clean C54-TiSi2(001) surface, MoO2Cl2 adsorbed on a full inhibitor layer of butylphosphonic acid (bound by BuPO3H2 → PC4H10O3* + H*; 3.8 per nm²), less one molecule per cell,, in-plane cell area 1.57 nm² | r2SCAN+rVV10 (remark: not checked against measurements; includes a rearrangement of the surface; the slab has a lower form) | molecular adsorption energy (negative if bound) -1.57 eV
amorphous Ta2O5 with 4.7 OH per nm², carrying the product of O-H* + Ru(dmpd)2 → O-Ru(dmpd)* + Hdmpd, H2 adsorbed, 1.27 nm² cell | HSE06-D3(BJ)//r2SCAN+rVV10 (remark: not checked against measurements; one patch of a glass that a learned potential made; the precursor's own reaction is doubtful; the reference surface relaxed to a lower form; the slab has a lower form) | molecular adsorption energy (negative if bound) -0.43 eV
unpassivated (111)-oriented CoSi2 with a terminal Si-Co-Si trilayer, MoCl5 adsorbed on a full inhibitor layer of (dimethylamino)trimethylsilane (bound by SiMe3(NMe2) → SiC5H14N* + H*; 2.7 per nm²), in-plane cell area 1.10 nm² | r2SCAN+rVV10 (remark: not checked against measurements; the adsorbed precursor is ionized, so this holds only at about one per cell) | molecular adsorption energy (negative if bound) -1.14 eV
a-MoO3 surface (4.1 OH nm⁻²) representing the native oxide of molybdenum, bis(ethylcyclopentadienyl)ruthenium adsorbed on a full inhibitor layer of acetic acid (bound by AcOH + OH* → C2H3O2* + H2O; 4.1 per nm²), in-plane cell area 1.46 nm² | HSE06-D3(BJ)//r2SCAN+rVV10 (remark: not checked against measurements; a structure isn't fully relaxed; its electronic state is in doubt; one patch of a glass that a learned potential made; the reference layer relaxed to a lower form) | molecular adsorption energy (negative if bound) -0.75 eV
bare TiN(100), reaction [C6H5N]H* + Y(MeCp)3 → [C6H5N]Y(MeCp)2* + MeCpH (Y(MeCp)3 = tris(methylcyclopentadienyl)yttrium) at a full inhibitor layer of aniline (bound by aniline → C6H6N* + ½ H2; 4.5 per nm²), 1.78 nm² cell, gas at 10 Pa | transition-state theory on r2SCAN+rVV10 (remark: not checked against measurements; from a constrained structure, not a true saddle; the final products' energy is unknown; with estimated vibrations) | log10 of the net rate per site in s⁻¹ at 150 °C, ignoring competing reactions -58.1 | log10 of the net rate per site in s⁻¹ at 250 °C, ignoring competing reactions -47.2 | log10 of the net rate per site in s⁻¹ at 350 °C, ignoring competing reactions -39.8
amorphous WO3 with 4.1 OH per nm² (a model of tungsten's native oxide), carrying the product of Mo(PhEt)2 → Mo(PhEt)* + PhEt, H2 adsorbed, 10 Pa gas pressure, 1.46 nm² cell | transition-state theory on HSE06-D3(BJ)//r2SCAN+rVV10 (remark: not checked against measurements; one patch of a glass that a learned potential made; the precursor's own reaction is doubtful) | log10 of the equilibrium site occupancy (fraction of sites) by the intact molecule at 250 °C, neglecting reactions -7.6
model ruthenium native oxide, disordered RuO2 on Ru(0001), OH density 3.8 per nm², reaction O-H* + MoO2Br2 → O-MoO2Br* + HBr, 10 Pa gas pressure, 1.57 nm² cell | transition-state theory on rev-vdW-DF2//r2SCAN+rVV10 (remark: this method missed its lab check on sticking probabilities; its electronic state is in doubt; one patch of a glass that a learned potential made; the product isn't quite the equation's) | log10 of the rate constant of the reverse reaction in s⁻¹ at 250 °C 12.2
bare W(110), reaction C8H17S* → C8H17* + S* at a full inhibitor layer of 1-octanethiol (bound by OctSH → C8H17S* + ½ H2; 6.1 per nm²), 1.48 nm² cell | r2SCAN+rVV10 | S–C separation at the saddle point for the bond that breaks 2.54 Å | lower bound on the saddle-point imaginary frequency 130 cm-1 | E_a(with ZPE) − E_a(without ZPE) -0.06 eV
bare Cu(111), reaction C8H18O3P* → C8H17* + HO3P* at a full inhibitor layer of octylphosphonic acid (bound by OctPO3H2 → PC8H18O3* + ½ H2; 5.4 per nm²), 1.48 nm² cell | RPBE//r2SCAN+rVV10 (remark: r2SCAN+rVV10 missed its lab check on layers' densities and losses; other bonds change too; the products may lie far above their lowest places) | ΔE_rxn to the adsorbed products 2.38 eV
adsorbate-free (010) face of NiSi (Miller indices referred to the Pnma cell with b shortest), tetrakis(dimethylamido)hafnium adsorbed, in-plane cell area 1.13 nm² | transition-state theory on r2SCAN+rVV10 (remark: not checked against measurements; crowded by its periodic images; the slab has a lower form) | activation energy for molecular desorption from the Arrhenius equation at 250 °C 3.50 eV | log10 of the pre-exponential factor for molecular desorption in s⁻¹ at 250 °C 24.5 | decadic logarithm of the molecular desorption rate constant in s⁻¹ at 150 °C -17.2 | decadic logarithm of the molecular desorption rate constant in s⁻¹ at 250 °C -9.2 | decadic logarithm of the molecular desorption rate constant in s⁻¹ at 350 °C -3.8 | decadic logarithm of the molecular desorption rate constant in s⁻¹ at 450 °C 0.1
clean Cu(111) vs. amorphous SiO2 with 4.1 OH/nm², initial uptake of triisobutylaluminium with no inhibitor, 10 Pa precursor partial pressure | transition-state theory on rev-vdW-DF2//r2SCAN+rVV10 (no better than guessing on published processes) (remark: this method missed its lab check on sticking probabilities; first steps on ideal surfaces, not a film's selectivity; one patch of a glass that a learned potential made; the limits are for a further step that takes 1 s or no time; the slab has a lower form; this approach missed its lab check on selectivity; uptake on Cu(111) may be too high) | lower bound on log10 of the ratio of uptake rates, Cu(111) to SiO2, at 350 °C -0.9 | upper bound on log10 of the uptake-rate ratio, Cu(111) to SiO2, at 350 °C 0.4
bare amorphous Al2O3, reaction [C6H6N]* + HfCl4 → Cl* + [C6H6N]HfCl3 at a full inhibitor layer of aniline (bound by aniline → C6H6N* + H*; 2.7 per nm²), 1.11 nm² cell | HSE06-D3(BJ)//r2SCAN+rVV10 (remark: not checked against measurements; from a constrained structure, not a true saddle; one patch of a glass that a learned potential made; the products lie above the transition state) | apparent activation energy relative to the separated reactants -0.72 eV
amorphous HfO2 with 6.7 OH per nm², reaction O-H* + SiMe2(C2H4CF3)(NMe2) → O-SiMe2(C2H4CF3)* + HNMe2 (SiMe2(C2H4CF3)(NMe2) = (dimethylamino)dimethyl(3,3,3-trifluoropropyl)silane), 1.19 nm² cell | r2SCAN+rVV10 (remark: one patch of a glass that a learned potential made) | Bader net atomic charge of the reacting O at the saddle point -1.38 e | Bader net atomic charge of the reacting H at the saddle point 0.48 e | Bader net atomic charge of the reacting Si at the saddle point 2.97 e | Bader net atomic charge of the reacting N at the saddle point -1.32 e
Si(100)-(2×1), with one Cl on each dimer atom, reaction Ru(PhEt)(Et-chd) → Ru(PhEt)* + Et-chd (Ru(PhEt)(Et-chd) = (1-ethyl-1,4-cyclohexadiene)(ethylbenzene)ruthenium), 1.18 nm² cell, gas at 10 Pa | transition-state theory on r2SCAN+rVV10 (remark: this method missed its lab check on sticking probabilities; a lower path may exist; a spin crossing wasn't calculated; crowded by its periodic images) | log10 of the rate constant of the reverse reaction in s⁻¹ at 250 °C 7.7 | log10 of the reaction probability at 250 °C -16.4
amorphous Si3N4 with 4.3 NH2 and 4.3 NH per nm², reaction [C4H10O3Si]H* + Ru(EtCp)2 → [C4H10O3Si]Ru(EtCp)* + EtCpH (Ru(EtCp)2 = bis(ethylcyclopentadienyl)ruthenium) at a full inhibitor layer of butyltrihydroxysilane (bound by Si(nBu)(OH)3 + NH2* → SiC4H11O3* + NH3; 3.4 per nm²), 1.16 nm² cell, gas at 10 Pa | transition-state theory on optB88-vdW//r2SCAN+rVV10 (remark: not checked against measurements; its edge-sharing tetrahedra may be unusually reactive; one patch of a glass that a learned potential made; the slab has a lower form; with estimated vibrations) | log10(k_des/s⁻¹) of the gaseous product at 250 °C 10.8
amorphous SiO2 with 4.1 OH per nm², Si(NCO)4 adsorbed on a full inhibitor layer of (dimethylamino)trimethylsilane (bound by SiMe3(NMe2) + H* → SiC3H9* + C2H7N; 2.8 per nm²), less one molecule per cell,, 1.45 nm² cell, gas at 10 Pa | transition-state theory on ωB97M-V//r2SCAN+rVV10 (remark: not checked against measurements; one patch of a glass that a learned potential made; the slab has a lower form; with estimated vibrations) | log10 of the equilibrium site occupancy (fraction of sites) by the intact molecule at 250 °C, neglecting reactions -5.3
clean (0001) facet of Ru, reaction Al(iBu)3 → C12H26Al* + H* (by C-H scission; Al(iBu)3 = triisobutylaluminium) at a full inhibitor layer of butanethiol (bound by BuSH → C4H9S* + ½ H2; 5.7 per nm²), less one molecule per cell,, in-plane cell area 1.57 nm² | r2SCAN+rVV10 (remark: an unconfirmed saddle) | C–H distance between the reacting atoms in the transition state 1.59 Å | H–Ru distance between the reacting atoms in the transition state 1.70 Å | C–Ru distance between the reacting atoms in the transition state 2.30 Å
Cu2O(100) with 5.6 bridging OH per nm² (a model of copper's native oxide), carrying the product of O-H* + Ru(acac)2(CO)2 → O-Ru(acac)(CO)2* + Hacac, H2 adsorbed, 10 Pa gas pressure, 1.43 nm² cell | transition-state theory on r2SCAN+rVV10 (remark: not checked against measurements; the precursor's own reaction is doubtful; the reference surface relaxed to a lower form) | log10 of the equilibrium site occupancy (fraction of sites) by the intact molecule at 250 °C, neglecting reactions -7.2
pristine W-terminated WC(0001) surface, reaction HfCp(NMe2)3 → Hf(NMe2)3* + C5H5* (HfCp(NMe2)3 = (cyclopentadienyl)tris(dimethylamido)hafnium), in-plane cell area 0.88 nm² | r2SCAN+rVV10 (remark: this method missed its lab check on barriers; a higher saddle may lie on the way; crowded by its periodic images) | transition-state energy relative to the adsorbed state 1.53 eV | apparent activation energy relative to the separated reactants -1.96 eV
hydroxylated monoclinic ZrO2(-111), with 4.5 bridging OH per nm², reaction O-H* + Ru(C6H6)(chd) → O-Ru(C6H6)(chd·H)* (Ru(C6H6)(chd) = (benzene)(1,3-cyclohexadiene)ruthenium), 1.33 nm² cell | HSE06-D3(BJ)//r2SCAN+rVV10 (remark: r2SCAN+rVV10 missed its lab check on barriers; a lower path may exist; the saddle may be that of another motion) | transition-state energy relative to the adsorbed state 1.26 eV | apparent activation energy relative to the separated reactants 0.06 eV
hexagonal-phase La2O3(0001) hydroxylated to 10.0 OH groups/nm², reaction Ru(tmm)(CO)3 → RuC7H6O3* (in which the surface's O-H bond parts; Ru(tmm)(CO)3 = tricarbonyl(trimethylenemethane)ruthenium) at a full inhibitor layer of butanethiol (bound by BuSH + OH* → C4H9S* + H2O; 5.8 per nm²), in-plane cell area 1.20 nm² | HSE06-D3(BJ)//r2SCAN+rVV10 (remark: not checked against measurements; from a constrained structure, not a true saddle; the slab has a lower form; the surface has many forms, and lower ones may exist) | apparent activation energy relative to the separated reactants 5.38 eV | transition-state energy relative to the adsorbed state 5.70 eV | ΔE_TS, inhibited minus uninhibited surface, each at its best site 5.60 eV
dimerized Ge(100)-(2×1) surface saturated with one H atom per dimer atom, reaction Ge-H* + PH2(tBu) → Ge-PH(tBu)* + H2 (PH2(tBu) = (tert-butyl)phosphine), in-plane cell area 1.28 nm² | HSE06-D3(BJ)//r2SCAN+rVV10 (remark: not checked against measurements) | energy of the adsorbed products relative to the separated reactants -0.66 eV | reaction energy to the fully separated products, referenced to the separated reactants -0.59 eV | energy required to desorb the gaseous product 0.07 eV
clean c-TaN(100), distorted, reaction Ru(dmbd)(CO)3 → Ru(dmbd)(CO)2* + CO* (Ru(dmbd)(CO)3 = tricarbonyl(2,3-dimethylbutadiene)ruthenium), in-plane cell area 1.54 nm² | rev-vdW-DF2//r2SCAN+rVV10 (remark: r2SCAN+rVV10 missed its lab check on barriers; a lower path may exist; a structure isn't fully relaxed; an unconfirmed saddle; includes a rearrangement of the surface; its electronic state is in doubt; the adsorbed molecule has a nearly broken bond; the ideal slab's distortion is peculiar to this cell) | transition-state energy relative to the adsorbed state 0.66 eV
bare Co(0001), reaction CCTBA → C12H9Co2O6* + H* (by C-H scission; CCTBA = dicobalt hexacarbonyl tert-butylacetylene), 1.47 nm² cell | optB88-vdW//r2SCAN+rVV10 (remark: r2SCAN+rVV10 missed its lab check on barriers) | transition-state energy relative to the adsorbed state 0.24 eV | apparent activation energy relative to the separated reactants -3.77 eV
clean (111) facet of Pt, tricarbonyl(trimethylenemethane)ruthenium adsorbed on a full inhibitor layer of butanal (bound by butanal → C4H7O* + ½ H2; 5.4 per nm²), less one molecule per cell,, in-plane cell area 1.67 nm² | r2SCAN+rVV10 (remark: not checked against measurements; the reference layer relaxed to a lower form) | molecular adsorption energy (negative if bound) -0.52 eV
2×1 reconstruction of the Si0.5Ge0.5 (100) surface terminated with one hydrogen per dimerized atom, reaction Ge-H* + GeCl4 → Ge-GeCl3* + HCl, in-plane cell area 1.22 nm² | r2SCAN+rVV10 (remark: one random arrangement of the alloy) | length of the Ge-Ge bond formed in the reaction, product geometry 2.43 Å
AlN(0001), with NH2 on three in four of the top Al atoms and NH3 on the rest, carrying the product of Mo(cht)(CO)3 → Mo(cht)(CO)2* + CO, H2 adsorbed, 10 Pa gas pressure, 1.00 nm² cell | transition-state theory on optB88-vdW//r2SCAN+rVV10 (remark: not checked against measurements; the polar slab has an unscreened field) | log10 of the equilibrium site occupancy (fraction of sites) by the intact molecule at 250 °C, neglecting reactions -6.8
wurtzite CoO(0001) with 5.7 bridging OH per nm² (a model of cobalt's native oxide), reaction O-H* + HfCl4 → O-HfCl3* + HCl at a full inhibitor layer of (dimethylamino)trimethylsilane (bound by SiMe3(NMe2) + H* → SiC3H9* + C2H7N; 2.8 per nm²), less one molecule per cell,, 1.40 nm² cell | rev-vdW-DF2//r2SCAN+rVV10 (remark: not checked against measurements; this method nearly closes the oxide's gap) | reaction energy to the fully separated products, referenced to the separated reactants -1.58 eV
clean (110) facet of Mo, reaction [C6H13S]* + MoO2Cl2 → Cl* + [C6H13S]MoO2Cl* at a full inhibitor layer of hexanethiol (bound by HexSH → C6H13S* + ½ H2; 5.9 per nm²), less one molecule per cell,, in-plane cell area 1.54 nm² | rev-vdW-DF2//r2SCAN+rVV10 (remark: not checked against measurements; other bonds change too; the reference layer relaxed to a lower form) | energy of the adsorbed products relative to the separated reactants -3.29 eV | reaction energy to the fully separated products, referenced to the separated reactants 1.60 eV
clean W(110) vs. a-Si3N4, σ(NH2) = 4.3 nm⁻², σ(NH) = 4.3 nm⁻², initial uptake of triisobutylaluminium with no inhibitor, 10 Pa precursor partial pressure | transition-state theory on r2SCAN+rVV10 (no better than guessing on published processes) (remark: this method missed its lab check on sticking probabilities; first steps on ideal surfaces, not a film's selectivity; one patch of a glass that a learned potential made; the slab has a lower form; this approach missed its lab check on selectivity; uptake on Si3N4 is rough; uptake on W(110) may be too high) | base-10 logarithm of the uptake rate on W(110) relative to Si3N4 at 150 °C 0.0 | base-10 logarithm of the uptake rate on W(110) relative to Si3N4 at 350 °C 2.6